Simulation summary

hydroxylated rutile SnO2(110) with 4.7 terminal and 4.7 bridging OH groups per nm², reaction O-H* + SnH4 → O-SnH3* + H2 (first ligand exchange), in-plane supercell area 1.29 nm²; r2SCAN+rVV10 (remark: sensitive to the slab's thickness); new Sn-O bond length in the product: 2.05 angstrom
hydroxylated In2O3 (bixbyite) (111), 3.4 bridging OH/nm^2, reaction O-SnI3* + H2O → O-SnI2(OH)* + HI (co-reactant's ligand exchange; following O-H* + SnI4 → O-SnI3* + HI; the grafted Sn is bonded to one O and one OH of the surface), in-plane supercell area 1.78 nm²; r2SCAN+rVV10; new Sn-O bond length in the product: 2.00 angstrom